tetragonal MoTi<sub>4</sub>HfSi<sub>4</sub> in P4/m, under uniaxial strain of +1.2% in the [110] direction / MACE-MPA-0 (machine-learned potential) / strain energy 1.582 meV per atom / σ (uniaxial, tension positive) 2.738 GPa
hexagonal Co<sub>3</sub>W in P-6m2 / HSE / net magnetic moment μ 1.39 μB per atom
Cu5AuAg2In6Sn2 in Fmm2, -1.2% biaxial strain in the (010) plane / r²SCAN (remark: doubtful) / DOS near E<sub>F</sub> (about ±0.4 eV) 0.296 states/eV per atom / strain energy 2.012 meV per atom
monoclinic ordered Sn<sub>0.5</sub>Ge<sub>0.5</sub>S<sub>0.5</sub>Te<sub>0.5</sub> in Pm, under uniaxial strain of +3% in the [010] direction / TPSS / hole effective mass (harmonic mean over directions) 0.238 m0
orthorhombic TiSe<sub>3</sub> in Cmcm, (010) biaxial strain, ε = -1.2% / vdW-DF2 / DOS near E<sub>F</sub> (about ±0.2 eV) 0.129 states/eV per atom
trigonal W<sub>4</sub>Nb<sub>2</sub>C<sub>3</sub>N<sub>3</sub> in P3m1 / GGA-PBEsol / E<sub>f</sub> -0.49 eV atom⁻¹
tetragonal Cd<sub>2</sub>Au<sub>2</sub>ScY in P4/mmm, (110) biaxial strain, ε = +3% / GGA-PBEsol / cell volume per atom 21.1 A^3/atom
La6C2SnSb in Fm-3m / HSE (remark: without LO-TO splitting) / highest Γ-point phonon frequency 369 1/cm
tetragonal WTi<sub>2</sub>C<sub>2</sub> in P4/mbm / vdW-DF2 / E<sub>f</sub> -0.37 eV atom⁻¹
orthorhombic Tl<sub>4</sub>Rh<sub>6</sub>NbTi in Cmmm / HSE / E<sub>f</sub> -0.36 eV atom⁻¹
AgAuGeO2 in C2/c / r²SCAN / average distance from the Ge site to its 4 nearest neighbors 2.087 Å
rhombohedral Ga<sub>2</sub>In<sub>2</sub>NSb<sub>3</sub> in R-3m / r2SCAN+D3(BJ)-ATM / E<sub>f</sub> 0.20 eV atom⁻¹